Calculated properties

r2SCAN predicts that cobalt monogermanide (CoGe) (space group P6/mmm) has a volume of 13.5 Å³/atom.